[PBEsol] CaYCo2Ga (space group Imm2): bulk modulus = 89 GPa
[MACE-MPA-0 (machine-learned potential)] TaPt2Ni (space group I-4m2): bulk modulus = 268 GPa